crystal	space group	case	theory	total energy per atom referenced to zero strain [meV/atom]	average in-plane normal stress (+ tensile, − compressive) [GPa]
zinc-blende InSb	-	+1.6% equibiaxial strain in (110)	SG4	4.248	1.249
CdHg3Zn4Se8	#156	ε_biax = +1.6% in the (10-10) plane, all other strains zero	PBEsol	5.072	1.935